Calculated properties

Crystal, Symmetry, Functional, Result
rhombohedral TiZn2PbO6, R3, r2SCAN+rVV10, density 7.20 g/cm³; cohesive energy 4.81 eV/atom
orthorhombic PdLaGe2, Cmcm, r²SCAN, volume 21.2 Å³/atom